amorphous Si3N4, surface groups: 4.3 NH2/nm² + 4.3 NH/nm², reaction [C5H7O2]* + Ru(tmm)(CO)3 → [C5H7O2]Ru(tmm)(CO)2* + CO (Ru(tmm)(CO)3 = tricarbonyl(trimethylenemethane)ruthenium) at a full inhibitor layer of acetylacetone (enol) (bound by Hacac + NH2* → C5H7O2* + NH3; 3.4 per nm²), less one molecule per cell,, A = 1.16 nm², P = 10 Pa by transition-state theory on HSE06-D3(BJ)//r²SCAN+rVV10 (remark: not checked against measurements; an unconfirmed saddle; its edge-sharing tetrahedra may be unusually reactive; one patch of a glass that a learned potential made; the slab has a lower form; with estimated vibrations) → log10 of the site-normalised net rate (s⁻¹) at 150 °C, parallel reactions not considered -16.1, log10 of the site-normalised net rate (s⁻¹) at 250 °C, parallel reactions not considered -13.1, log10 of the site-normalised net rate (s⁻¹) at 350 °C, parallel reactions not considered -11.0
amorphous SiO2 with 4.1×10¹⁴ OH/cm², reaction O-H* + Hf(MeCp)2Me(OMe) → O-Hf(MeCp)2(OMe)* + CH4 (Hf(MeCp)2Me(OMe) = methoxo(methyl)bis(methylcyclopentadienyl)hafnium) at a full inhibitor layer of acetic acid (bound by AcOH + OH* → C2H3O2* + H2O; 3.4 per nm²), A = 1.45 nm², P = 10 Pa by transition-state theory on optB88-vdW//r²SCAN+rVV10 (remark: not checked against measurements; a spectator ligand has slipped on or left its metal; one patch of a glass that a learned potential made; the slab has a lower form; with estimated vibrations) → log10 of the site-normalised net rate (s⁻¹) at 150 °C, parallel reactions not considered -10.6, log10 of the site-normalised net rate (s⁻¹) at 250 °C, parallel reactions not considered -9.2, log10 of the site-normalised net rate (s⁻¹) at 350 °C, parallel reactions not considered -8.3